Simulation summary

| crystal | space group | measured | theory | theoretical bandgap energy [eV] |
|---|---|---|---|---|
| layered perovskite strontium pyroniobate | Cmc2<sub>1</sub>, No. 36 | band gap 4.0 eV (layered perovskite) | HSE | 4.20 |